Calculated properties

Within r²SCAN, AlBP2 (P3m1) is found to have a formation energy of -0.29 eV/atom.